First-principles data

r2SCAN-D4/SMD//B3LYP-D4 run on the aqueous cleavage of the Si-O bond of Si(OH)-O at a corner of the cube Si8O12, whose other corners bear H (a cluster model of SiO2) by water (helped by H3PO4), 3 further explicit waters, etchant at 1 mol/L, a second alternative to the lowest path found, associative path (remark: this method missed its lab check) finished: Gibbs energy barrier at 25 °C (largest rise from the reactants or any minimum reached first) = 98.8 kJ/mol
LC-ωPBE-D3(BJ)/SMD//B3LYP-D4 run on aqueous-phase Si-Si bond-breaking reaction of HF2⁻ with Si(OSiH3)(SiH3)2-SiH3 (a model compound for silicon underneath its native oxide layer), 3 further explicit waters, etchant at 1 mol/L, an alternative to the lowest path found, associative path (remark: this method missed its lab check) finished: Gibbs energy barrier at 25 °C (largest rise from the reactants or any minimum reached first) = 95.2 kJ/mol
ωB97M-V/C-PCM//B3LYP-D4 run on scission of the Si-N bond of SiF3-NHSiH3 (a Si3N4 model cluster) by HF2⁻ in aqueous solution, 2 further explicit waters, etchant at 1 mol/L, associative path (remark: this method missed its lab check; a deeper minimum may come first, from which it would be higher; ωB97M-V's Si-N barriers are far below those from measured etch rates) finished: Gibbs energy barrier at 25 °C (largest rise from the reactants or any minimum reached first) = 26.4 kJ/mol, log10 of the Eyring rate per bond in s⁻¹ (25 °C, 1 mol/L of etchant) = 8.2
PBE0-D3(BJ)/SMD//B3LYP-D4 run on aqueous Si-Si cleavage reaction between HF and the Si(OH)3-Si(SiH3)3 cluster model of silicon, 3 further explicit waters, etchant at 1 mol/L, associative path (remark: this method missed its lab check) finished: Gibbs energy barrier at 25 °C (largest rise from the reactants or any minimum reached first) = 55.1 kJ/mol, log10 of the Eyring rate per bond in s⁻¹ (25 °C, 1 mol/L of etchant) = 3.1
ωB97M-V/SMD//B3LYP-D4 run on H3PO4-assisted hydrolysis of the Si–N bond in the SiCN cluster model SiF3-NHSi(CH3)3 in aqueous solution, 3 further explicit waters, etchant at 1 mol/L, associative path (remark: this method missed its lab check; ωB97M-V's Si-N barriers are far below those from measured etch rates) finished: Gibbs energy barrier at 25 °C (largest rise from the reactants or any minimum reached first) = 60.3 kJ/mol, log10 of the Eyring rate per bond in s⁻¹ (25 °C, 1 mol/L of etchant) = 2.2
ωB97M-V/SMD//B3LYP-D4 run on wet-etch step in which HF in water breaks the In-O bond of the In2O3 cluster model InCl2(H2O)-OIn(OH)2(H2O), 3 further explicit waters, etchant at 1 mol/L, a path on which the metal first binds the new group (remark: this method missed its lab check; the metal has fewer neighbors than in many solids, so may react far more easily than its film; the metal may hold too few waters; ωB97M-V's barriers on metals are below measured ones; forms with a further bridge, which can be much lower, were left out) finished: Gibbs energy barrier at 25 °C (largest rise from the reactants or any minimum reached first) = 36.7 kJ/mol, log10 of the Eyring rate per bond in s⁻¹ (25 °C, 1 mol/L of etchant) = 6.4
ωB97M-V/SMD//B3LYP-D4 run on scission of the Ge–O linkage in Ge(GeH3)(OH)2–OGeH3 (cluster representing the native oxide on Ge) by HF in water, 3 further explicit waters, etchant at 1 mol/L, an alternative to the lowest path found, associative path (remark: this method missed its lab check) finished: Gibbs energy barrier at 25 °C (largest rise from the reactants or any minimum reached first) = 59.2 kJ/mol
r2SCAN-D4/SMD//B3LYP-D4 run on SiH(OH)2-SiH3 + HF + H3O⁺ (aqueous Si–Si cleavage, Si cluster model), 3 further explicit waters, etchant at 1 mol/L, its parts already together, associative path (remark: this method missed its lab check) finished: Gibbs energy barrier at 25 °C (largest rise from the reactants or any minimum reached first) = 99.8 kJ/mol, log10 of the Eyring rate per bond in s⁻¹ (25 °C, 1 mol/L of preassociated etchant) = -4.7
ωB97M-V/C-PCM//B3LYP-D4 run on the aqueous cleavage of the Ge-Ge bond of GeH2(OH)-GeH3 (a cluster model of germanium) by F⁻ with NH4⁺, 3 further explicit waters, etchant at 1 mol/L, its parts already together, associative path (remark: this method missed its lab check; ωB97M-V's barriers for Ge and SiGe are far above those from measured etch rates) finished: Gibbs energy barrier at 25 °C (largest rise from the reactants or any minimum reached first) = 118.6 kJ/mol, log10 of the Eyring rate per bond in s⁻¹ (25 °C, 1 mol/L of preassociated etchant) = -8.0
PBE0-D3(BJ)/SMD//B3LYP-D4 run on the aqueous cleavage of the Si-C bond of Si(OH)3-CF3 (a cluster model of a low-k film, as made or after a plasma) by acid hydrolysis with H3O⁺, 3 further explicit waters, etchant at 1 mol/L, associative path (remark: this method missed its lab check; probably too high, as the hydronium must stay beside the bond) finished: Gibbs energy barrier at 25 °C (largest rise from the reactants or any minimum reached first) = 153.5 kJ/mol, log10 of the Eyring rate per bond in s⁻¹ (25 °C, 1 mol/L of etchant) = -14.1
r2SCAN-D4/SMD//B3LYP-D4 run on the aqueous cleavage of the Si-Si bond of SiF3-Si(SiH3)2GeH3 (a cluster model of SiGe) by F⁻, 3 further explicit waters, etchant at 1 mol/L, an alternative to the lowest path found, associative path (remark: this method missed its lab check; rough, as a constrained structure stands in for a saddle) finished: Gibbs energy barrier at 25 °C (largest rise from the reactants or any minimum reached first) = 38.3 kJ/mol
ωB97M-V/C-PCM//B3LYP-D4 run on OH⁻(aq) cleavage of the Si-C linkage of SiF3-CH=CH2, a cluster representing a low-k film as made or after plasma, 3 further explicit waters, etchant at 1 mol/L, associative path (remark: this method missed its lab check) finished: Gibbs energy barrier at 25 °C (largest rise from the reactants or any minimum reached first) = 124.2 kJ/mol, log10 of the Eyring rate per bond in s⁻¹ (25 °C, 1 mol/L of etchant) = -9.0
r2SCAN-D4/SMD//B3LYP-D4 run on oxidative attack of aqueous HO2⁻ on the Ge–Si bond of the GeH2F–SiH3 cluster model of SiGe, 3 further explicit waters, etchant at 1 mol/L, an alternative to the lowest path found, multistep oxidation (remark: this method missed its lab check; rough, as a constrained structure stands in for a saddle; the vibrations don't confirm a saddle; ωB97M-V's barriers for Ge and SiGe are far above those from measured etch rates) finished: Gibbs energy barrier at 25 °C (largest rise from the reactants or any minimum reached first) = 36.4 kJ/mol
ωB97M-V/C-PCM//B3LYP-D4 run on aqueous cleavage of the Hf-O bond of Hf(OH)3-OTi(OH)3 (a cluster model of doped or mixed HfO2) by F⁻, 3 further explicit waters, etchant at 1 mol/L, an alternative to the lowest path found, a path on which the metal first binds the new group (remark: this method missed its lab check; the metal has fewer neighbors than in many solids, so may react far more easily than its film; the metal may hold too few waters; ωB97M-V's barriers on metals are below measured ones; forms with a further bridge, which can be much lower, were left out) finished: Gibbs energy barrier at 25 °C (largest rise from the reactants or any minimum reached first) = 74.1 kJ/mol
LC-ωPBE-D3(BJ)/SMD//B3LYP-D4 run on Si-Si oxidation in the Si(OH)3-SiH2F silicon cluster model by H2O2(aq), 3 further explicit waters, etchant at 1 mol/L, multistep oxidation (remark: this method missed its lab check) finished: Gibbs energy barrier at 25 °C (largest rise from the reactants or any minimum reached first) = 81.2 kJ/mol, log10 of the Eyring rate per bond in s⁻¹ (25 °C, 1 mol/L of etchant) = -1.4
ωB97M-V/SMD//B3LYP-D4 run on wet-etch step in which aqueous HF2⁻ and NH4⁺ together break the Ge-Si bond of the SiGe model GeH2(OH)-SiH3, 3 further explicit waters, etchant at 1 mol/L, its parts already together, direct path with no adduct (remark: this method missed its lab check; ωB97M-V's barriers for Ge and SiGe are far above those from measured etch rates) finished: Gibbs energy barrier at 25 °C (largest rise from the reactants or any minimum reached first) = 150.4 kJ/mol, log10 of the Eyring rate per bond in s⁻¹ (25 °C, 1 mol/L of preassociated etchant) = -13.6
LC-ωPBE-D3(BJ)/SMD//B3LYP-D4 run on water-induced Zn–Se bond scission in aqueous Zn(OH)(H2O)2-SeH (a molecular model of ZnSe), 3 further explicit waters, in pure water, hydrolysis (remark: this method missed its lab check; the metal has fewer neighbors than in many solids, so may react far more easily than its film; the metal may hold too few waters; ωB97M-V's barriers on metals are below measured ones) finished: Gibbs energy barrier at 25 °C (largest rise from the reactants or any minimum reached first) = 53.4 kJ/mol, log10 of the Eyring rate per bond in s⁻¹ (25 °C, in pure water) = 3.4
ωB97M-V/SMD//B3LYP-D4 run on aqueous cleavage of the Si-O bond of SiF-O at a corner of the prism Si6O9, on the edge between its two triangles, whose other corners bear H (a cluster model of SiO2) by HF2⁻, 3 further explicit waters, etchant at 1 mol/L, associative path (remark: this method missed its lab check) finished: Gibbs energy barrier at 25 °C (largest rise from the reactants or any minimum reached first) = 35.3 kJ/mol, log10 of the Eyring rate per bond in s⁻¹ (25 °C, 1 mol/L of etchant) = 6.6, log10 of the second-order Eyring rate constant per bond in L mol⁻¹ s⁻¹ (25 °C, dilute limit) = 6.6
LC-ωPBE-D3(BJ)/SMD//B3LYP-D4 run on Ge–O bond cleavage in Ge(OH)F2-OSiH3 (a cluster model of SiGe oxide) by HF in aqueous solution, 3 further explicit waters, etchant at 1 mol/L, an alternative to the lowest path found, associative path (remark: this method missed its lab check) finished: Gibbs energy barrier at 25 °C (largest rise from the reactants or any minimum reached first) = 47.6 kJ/mol
ωB97M-V/C-PCM//B3LYP-D4 run on the aqueous cleavage of the Si-Ge bond of SiH3-GeH3 (a cluster model of SiGe) by HF2⁻ with NH4⁺, 3 further explicit waters, etchant at 1 mol/L, its parts already together, associative path (remark: this method missed its lab check; rough, as its top isn't a saddle; ωB97M-V's barriers for Ge and SiGe are far above those from measured etch rates) finished: Gibbs energy barrier at 25 °C (largest rise from the reactants or any minimum reached first) = 83.7 kJ/mol, log10 of the Eyring rate per bond in s⁻¹ (25 °C, 1 mol/L of preassociated etchant) = -1.9
LC-ωPBE-D3(BJ)/SMD//B3LYP-D4 run on OH⁻-mediated Sn–O bond scission in the SnO model cluster Sn(OH)-OSnOH in water, 3 further explicit waters, etchant at 1 mol/L, hydrolysis (remark: this method missed its lab check; rough, as its top isn't a saddle; the metal has fewer neighbors than in many solids, so may react far more easily than its film; the metal may hold too few waters; ωB97M-V's barriers on metals are below measured ones; forms with a further bridge, which can be much lower, were left out) finished: Gibbs energy barrier at 25 °C (largest rise from the reactants or any minimum reached first) = 29.2 kJ/mol, log10 of the Eyring rate per bond in s⁻¹ (25 °C, 1 mol/L of etchant) = 7.7
r2SCAN-D4/SMD//B3LYP-D4 run on the aqueous cleavage of the Zn-O bond of Zn(OH)(H2O)2-OGa(OH)2(H2O) (a cluster model of an oxide of In, Ga, Zn or Sn, such as IGZO or ITO) by HF2⁻, 3 further explicit waters, etchant at 1 mol/L, a path on which the metal first binds the new group (remark: this method missed its lab check; another path, with a much lower barrier, may be taken instead; rough, as its top isn't a saddle; the metal has fewer neighbors than in many solids, so may react far more easily than its film; the metal may hold too few waters; ωB97M-V's barriers on metals are below measured ones; forms with a further bridge, which can be much lower, were left out) finished: Gibbs energy barrier at 25 °C (largest rise from the reactants or any minimum reached first) = 21.3 kJ/mol, log10 of the Eyring rate per bond in s⁻¹ (25 °C, 1 mol/L of etchant) = 9.1
LC-ωPBE-D3(BJ)/SMD//B3LYP-D4 run on OH⁻-mediated Sn–O bond scission in the SnO2 model cluster SnF3-OSn(OH)3 in water, 3 further explicit waters, etchant at 1 mol/L, hydrolysis (remark: this method missed its lab check; the metal has fewer neighbors than in many solids, so may react far more easily than its film; the metal may hold too few waters; ωB97M-V's barriers on metals are below measured ones; forms with a further bridge, which can be much lower, were left out) finished: Gibbs energy barrier at 25 °C (largest rise from the reactants or any minimum reached first) = 73.2 kJ/mol, log10 of the Eyring rate per bond in s⁻¹ (25 °C, 1 mol/L of etchant) = 0.0
ωB97M-V/SMD//B3LYP-D4 run on joint attack of HF and H3O⁺ on SiF3-OHf(OH)3 (a cluster representing hafnium silicate) that breaks the Si–O bond in water, 3 further explicit waters, etchant at 1 mol/L, its parts already together, an alternative to the lowest path found, associative path (remark: this method missed its lab check; the metal has fewer neighbors than in many solids, so may react far more easily than its film; the metal may hold too few waters; forms with a further bridge, which can be much lower, were left out) finished: Gibbs energy barrier at 25 °C (largest rise from the reactants or any minimum reached first) = 38.0 kJ/mol